DFT results

When Mg$_{2}$Cd$_{2}$Te$_{3}$Se (#5) is calculated with r2SCAN+rVV10, the rms displacement at 298 K (Mg, a) is 0.138 Å, the rms displacement at 298 K (Mg, b) is 0.141 Å, the rms displacement at 298 K (Mg, c) is 0.140 Å, the rms displacement at 298 K (Cd, a) is 0.151 Å, the rms displacement at 298 K (Cd, b) is 0.151 Å and the rms displacement at 298 K (Cd, c) is 0.152 Å.

We ran r2SCAN meta-GGA on TbBS$_{3}$ (#33) and found that its rms displacement at 298 K (Tb, a) is 0.091 Å, its rms displacement at 298 K (Tb, b) is 0.106 Å, its rms displacement at 298 K (Tb, c) is 0.086 Å, its rms displacement at 298 K (B, a) is 0.097 Å, its rms displacement at 298 K (B, b) is 0.096 Å and its rms displacement at 298 K (B, c) is 0.093 Å.

We ran r2SCAN meta-GGA on GeSiON$_{2}$ (#4) and found that its rms displacement at 298 K (O, a) is 0.074 Å, its rms displacement at 298 K (O, b) is 0.099 Å, its rms displacement at 298 K (O, c) is 0.071 Å, its rms displacement at 298 K (N, a) is 0.079 Å, its rms displacement at 298 K (N, b) is 0.060 Å and its rms displacement at 298 K (N, c) is 0.079 Å.

When lithium tungstate(IV) is calculated with r2SCAN meta-GGA, the rms displacement at 298 K (Li, a) is 0.133 Å, the rms displacement at 298 K (Li, b) is 0.119 Å, the rms displacement at 298 K (Li, c) is 0.118 Å, the rms displacement at 298 K (W, a) is 0.084 Å, the rms displacement at 298 K (W, b) is 0.078 Å and the rms displacement at 298 K (W, c) is 0.069 Å.

We ran r2SCAN meta-GGA on cobalt mercury thiocyanate (HgCo(SCN)$_{4}$) (#82) and found that its rms displacement at 298 K (N, c) is 0.226 Å, its rms displacement at 298 K (N, perpendicular to c) is 0.192 Å, its rms displacement at 298 K (S, c) is 0.216 Å and its rms displacement at 298 K (S, perpendicular to c) is 0.193 Å.

When CaGe$_{2}$NbO$_{7}$ (#5) is calculated with r2SCAN meta-GGA, the rms displacement at 298 K (Ca, a) is 0.106 Å, the rms displacement at 298 K (Ca, b) is 0.083 Å, the rms displacement at 298 K (Ca, c) is 0.146 Å, the rms displacement at 298 K (Ge, a) is 0.069 Å, the rms displacement at 298 K (Ge, b) is 0.073 Å and the rms displacement at 298 K (Ge, c) is 0.071 Å.

We ran r2SCAN meta-GGA on NdP3O9 (C2221) and found that its rms displacement at 298 K (Nd, a) is 0.071 Å, its rms displacement at 298 K (Nd, b) is 0.074 Å, its rms displacement at 298 K (Nd, c) is 0.077 Å, its rms displacement at 298 K (P, a) is 0.076 Å, its rms displacement at 298 K (P, b) is 0.083 Å and its rms displacement at 298 K (P, c) is 0.094 Å.

We ran r2SCAN meta-GGA on ZnInGaSeS3 (P1) and found that its rms displacement at 298 K (Zn, a) is 0.110 Å, its rms displacement at 298 K (Zn, b) is 0.112 Å, its rms displacement at 298 K (Zn, c) is 0.112 Å, its rms displacement at 298 K (In, a) is 0.102 Å, its rms displacement at 298 K (In, b) is 0.101 Å and its rms displacement at 298 K (In, c) is 0.107 Å.

When Ag$_{3}$NSeO$_{3}$ (#161) is calculated with r2SCAN meta-GGA, the rms displacement at 298 K (Ag, c) is 0.158 Å, the rms displacement at 298 K (Ag, perpendicular to c) is 0.159 Å, the rms displacement at 298 K (N, c) is 0.122 Å, the rms displacement at 298 K (N, perpendicular to c) is 0.137 Å, the rms displacement at 298 K (Se, c) is 0.117 Å and the rms displacement at 298 K (Se, perpendicular to c) is 0.108 Å.

We ran r2SCAN+U on Mn$_{6}$OF$_{11}$ (#5) and found that its rms displacement at 298 K (Mn, a) is 0.089 Å, its rms displacement at 298 K (Mn, b) is 0.095 Å, its rms displacement at 298 K (Mn, c) is 0.095 Å, its rms displacement at 298 K (O, a) is 0.126 Å, its rms displacement at 298 K (O, b) is 0.085 Å and its rms displacement at 298 K (O, c) is 0.125 Å.

We ran r2SCAN+U on manganese(IV) carbonate (Mn(CO$_{3}$)$_{2}$) (#14) and found that its rms displacement at 298 K (Mn, a) is 0.057 Å, its rms displacement at 298 K (Mn, b) is 0.085 Å, its rms displacement at 298 K (Mn, c) is 0.060 Å, its rms displacement at 298 K (C, a) is 0.067 Å, its rms displacement at 298 K (C, b) is 0.087 Å and its rms displacement at 298 K (C, c) is 0.072 Å.

When Mn$_{2}$NbO$_{3}$(PO$_{4}$) (#8) is calculated with r2SCAN+U, the rms displacement at 298 K (P, a) is 0.063 Å, the rms displacement at 298 K (P, b) is 0.088 Å, the rms displacement at 298 K (P, c) is 0.076 Å, the rms displacement at 298 K (O, a) is 0.090 Å, the rms displacement at 298 K (O, b) is 0.109 Å and the rms displacement at 298 K (O, c) is 0.100 Å.

When BaAg2SiSe2S2 (C2) is calculated with r2SCAN+rVV10, the rms displacement at 298 K (Ag, a) is 0.144 Å, the rms displacement at 298 K (Ag, b) is 0.205 Å, the rms displacement at 298 K (Ag, c) is 0.142 Å, the rms displacement at 298 K (Ba, a) is 0.126 Å, the rms displacement at 298 K (Ba, b) is 0.104 Å and the rms displacement at 298 K (Ba, c) is 0.124 Å.

We ran r2SCAN+U on tavorite-type iron fluorosulfate (#15) and found that its rms displacement at 298 K (Fe, a) is 0.072 Å, its rms displacement at 298 K (Fe, b) is 0.089 Å, its rms displacement at 298 K (Fe, c) is 0.072 Å, its rms displacement at 298 K (S, a) is 0.070 Å, its rms displacement at 298 K (S, b) is 0.075 Å and its rms displacement at 298 K (S, c) is 0.071 Å.

We ran r2SCAN meta-GGA on Cs$_{3}$VO(CO$_{3}$)(O$_{2}$)$_{2}$ (#8) and found that its rms displacement at 298 K (C, a) is 0.129 Å, its rms displacement at 298 K (C, b) is 0.135 Å, its rms displacement at 298 K (C, c) is 0.136 Å, its rms displacement at 298 K (O, a) is 0.157 Å, its rms displacement at 298 K (O, b) is 0.165 Å and its rms displacement at 298 K (O, c) is 0.153 Å.

When Al$_{5}$Sb$_{3}$Te$_{3}$ (#25) is calculated with r2SCAN+rVV10, the rms displacement at 298 K (Te, a) is 0.128 Å, the rms displacement at 298 K (Te, b) is 0.109 Å and the rms displacement at 298 K (Te, c) is 0.113 Å.

When Cu$_{2}$CdGeTe$_{2}$Se$_{2}$ (#42) is calculated with r2SCAN+rVV10, the rms displacement at 298 K (Se, a) is 0.107 Å, the rms displacement at 298 K (Se, b) is 0.111 Å and the rms displacement at 298 K (Se, c) is 0.110 Å.

When BaNiNpO$_{6}$ (#5) is calculated with r2SCAN+U, the rms displacement at 298 K (Np, a) is 0.074 Å, the rms displacement at 298 K (Np, b) is 0.073 Å, the rms displacement at 298 K (Np, c) is 0.084 Å, the rms displacement at 298 K (O, a) is 0.108 Å, the rms displacement at 298 K (O, b) is 0.108 Å and the rms displacement at 298 K (O, c) is 0.116 Å.

We ran r2SCAN+rVV10 on Sr$_{2}$SiSe$_{4}$ (#40) and found that its rms displacement at 298 K (Se, a) is 0.116 Å, its rms displacement at 298 K (Se, b) is 0.118 Å and its rms displacement at 298 K (Se, c) is 0.114 Å.

We ran r2SCAN meta-GGA on InAl$_{4}$S$_{7}$ (#31) and found that its rms displacement at 298 K (S, a) is 0.114 Å, its rms displacement at 298 K (S, b) is 0.120 Å and its rms displacement at 298 K (S, c) is 0.117 Å.

When BaBiAsO$_{6}$ (#149) is calculated with r2SCAN meta-GGA, the rms displacement at 298 K (Ba, c) is 0.079 Å, the rms displacement at 298 K (Ba, perpendicular to c) is 0.103 Å, the rms displacement at 298 K (Bi, c) is 0.088 Å, the rms displacement at 298 K (Bi, perpendicular to c) is 0.065 Å, the rms displacement at 298 K (As, c) is 0.088 Å and the rms displacement at 298 K (As, perpendicular to c) is 0.067 Å.

We ran r2SCAN meta-GGA on SrAlRuO6 (P312) and found that its rms displacement at 298 K (Sr, c) is 0.081 Å, its rms displacement at 298 K (Sr, perpendicular to c) is 0.112 Å, its rms displacement at 298 K (Al, c) is 0.097 Å, its rms displacement at 298 K (Al, perpendicular to c) is 0.077 Å, its rms displacement at 298 K (Ru, c) is 0.087 Å and its rms displacement at 298 K (Ru, perpendicular to c) is 0.070 Å.

We ran r2SCAN meta-GGA on Ag$_{2}$B$_{2}$Se$_{3}$S (#5) and found that its rms displacement at 298 K (Ag, a) is 0.163 Å, its rms displacement at 298 K (Ag, b) is 0.136 Å, its rms displacement at 298 K (Ag, c) is 0.152 Å, its rms displacement at 298 K (B, a) is 0.092 Å, its rms displacement at 298 K (B, b) is 0.093 Å and its rms displacement at 298 K (B, c) is 0.092 Å.

When NaC$_{2}$O$_{3}$N$_{2}$H$_{3}$ (#11) is calculated with r2SCAN meta-GGA, the rms displacement at 298 K (H, a) is 0.147 Å, the rms displacement at 298 K (H, b) is 0.259 Å and the rms displacement at 298 K (H, c) is 0.147 Å.

We ran r2SCAN+rVV10 on BiScTe$_{3}$ (#160) and found that its rms displacement at 298 K (Bi, c) is 0.130 Å, its rms displacement at 298 K (Bi, perpendicular to c) is 0.106 Å, its rms displacement at 298 K (Sc, c) is 0.107 Å, its rms displacement at 298 K (Sc, perpendicular to c) is 0.100 Å, its rms displacement at 298 K (Te, c) is 0.109 Å and its rms displacement at 298 K (Te, perpendicular to c) is 0.100 Å.

When MnInAlSe4 (I-4) is calculated with r2SCAN+rVV10, the rms displacement at 298 K (Mn, c) is 0.130 Å, the rms displacement at 298 K (Mn, perpendicular to c) is 0.121 Å, the rms displacement at 298 K (In, c) is 0.120 Å, the rms displacement at 298 K (In, perpendicular to c) is 0.114 Å, the rms displacement at 298 K (Al, c) is 0.105 Å and the rms displacement at 298 K (Al, perpendicular to c) is 0.119 Å.

When CrSO$_{4}$·3H$_{2}$O (#9) is calculated with r2SCAN+U, the rms displacement at 298 K (S, a) is 0.110 Å, the rms displacement at 298 K (S, b) is 0.104 Å, the rms displacement at 298 K (S, c) is 0.093 Å, the rms displacement at 298 K (O, a) is 0.144 Å, the rms displacement at 298 K (O, b) is 0.147 Å and the rms displacement at 298 K (O, c) is 0.124 Å.

We ran r2SCAN+rVV10 on ZnGaAlTeSe$_{3}$ (#1) and found that its rms displacement at 298 K (Al, a) is 0.099 Å, its rms displacement at 298 K (Al, b) is 0.101 Å, its rms displacement at 298 K (Al, c) is 0.099 Å, its rms displacement at 298 K (Te, a) is 0.099 Å, its rms displacement at 298 K (Te, b) is 0.100 Å and its rms displacement at 298 K (Te, c) is 0.105 Å.

When Cs$_{2}$Pt$_{3}$Se$_{4}$ (#69) is calculated with r2SCAN+rVV10, the rms displacement at 298 K (Se, a) is 0.133 Å, the rms displacement at 298 K (Se, b) is 0.120 Å and the rms displacement at 298 K (Se, c) is 0.134 Å.

When ordered ZnTe$_{0.2}$Se$_{0.8}$ (#160) is calculated with r2SCAN meta-GGA, the rms displacement at 298 K (Zn, c) is 0.116 Å, the rms displacement at 298 K (Zn, perpendicular to c) is 0.116 Å, the rms displacement at 298 K (Te, c) is 0.103 Å, the rms displacement at 298 K (Te, perpendicular to c) is 0.108 Å, the rms displacement at 298 K (Se, c) is 0.099 Å and the rms displacement at 298 K (Se, perpendicular to c) is 0.099 Å.

When CoMnP$_{2}$O$_{7}$ (#1) is calculated with r2SCAN+U, the rms displacement at 298 K (Co, a) is 0.082 Å, the rms displacement at 298 K (Co, b) is 0.077 Å, the rms displacement at 298 K (Co, c) is 0.074 Å, the rms displacement at 298 K (Mn, a) is 0.106 Å, the rms displacement at 298 K (Mn, b) is 0.083 Å and the rms displacement at 298 K (Mn, c) is 0.087 Å.

We ran r2SCAN+rVV10 on In$_{5}$As$_{3}$Se$_{3}$ (#25) and found that its rms displacement at 298 K (In, a) is 0.125 Å, its rms displacement at 298 K (In, b) is 0.120 Å, its rms displacement at 298 K (In, c) is 0.130 Å, its rms displacement at 298 K (As, a) is 0.114 Å, its rms displacement at 298 K (As, b) is 0.113 Å and its rms displacement at 298 K (As, c) is 0.119 Å.